HSE06 hybrid DFT gives Ag2GeO3 [No. 19] (remark: the crystal is unstable) an energy required to liberate one O2 molecule of 0.45 eV per molecule. r2SCAN meta-GGA predicts that the (110) surface of Cu2CdO4 [I41/a] (remark: may be polar) has an E_surf of 1.46 J/m². r2SCAN meta-GGA gives Ruddlesden-Popper Sr4Fe3O10 (remark: the magnetic order is undecided) a largest atomic magnetic moment of 3.28 Bohr magnetons, a magnetic polarization J of 0.67 T, a modulus of the electron spin polarization P(EF) of 41 % and an energy of the lowest non-ferromagnetic order relative to the ferromagnetic state of 1 meV per magnetic atom. r2SCAN meta-GGA predicts that the (10-10) surface of TlMo3Se3 [P63/m] has a workfunction of 3.80 eV. r2SCAN meta-GGA predicts that HfRh3B [No. 221] has an average volume per atom of 13.8 A^3/atom. r²SCAN+rVV10 predicts that AgSn3Te4 [No. 13] has a calculated density of 6.88 g/cm³, a formation energy with respect to competing phases of 18 meV/atom, an atomisation energy per atom of 3.18 eV/atom and a DOS at the Fermi level of 0.43 per eV per atom. r²SCAN+rVV10, against HSE06's band edges predicts that Y_Ti in Pb2Ti3O8 [No. 12] has a position of the defect's donor level below E_CBM of 2.56 eV, an acceptor level above the VBM of 0.26 eV and a min(ET − EV, EC − ET) for the deepest defect level of 0.26 eV. r2SCAN meta-GGA gives the (112) surface plane of Zn3GaO4 [No. 121] a r2SCAN E_ads(CH4, molecular) of -0.08 eV. r²SCAN+rVV10 gives a neutral Ag vacancy in Ag2Al2Te3S [C2] a vacancy-induced Δμ_tot of 0.00 Bohr magnetons. the study of doping limits (r²SCAN, against HSE06's band edges) gives Ca3Ta4O12F2 [R-3m] an E_CBM − E_pin for n-type doping of 0.60 eV and a p-type pinning energy relative to the VBM of 2.40 eV. r2SCAN meta-GGA predicts that interstitial O in β-Nb2C [P-31m] has an Eb of one added O atom of 3.50 eV, a volume change on inserting one O atom of 2.2 Å³ and a difference in total cell magnetic moment (with minus without one interstitial O atom) of 0.00 Bohr magnetons. r2SCAN meta-GGA predicts that K3U2O7 [No. 139] has a volume increase of the Li-filled structure relative to the unfilled host of 11.3 %, an average open-circuit voltage (OCV) for Li insertion of 1.16 V, a mean binding energy of lithium atoms in the host's interstices of 1.16 eV, an inserted Li per f.u. of 1 and a ΔE vs. competing phases (Li-filled host) of 45 meV/atom.